Computed values

Cu4HfGeO8 in C2/m, No. 12 by DFT (r2SCAN) → average distance from the Cu site to its first coordination shell 2.034 angstrom